Simulation summary

When Ga on P's site in zinc-blende GaP [F-43m] (in its lowest form at each charge) is calculated with r2SCAN meta-GGA (remark: the spin is unsure; not checked against measurements), the lowest principal value of the elastic dipole (positive if it expands the crystal) (charge 0) is 1.9 eV, the middle principal value of the elastic dipole (positive if it expands the crystal) (charge 0) is 2.8 eV and the highest principal value of the elastic dipole (positive if it expands the crystal) (charge 0) is 8.3 eV.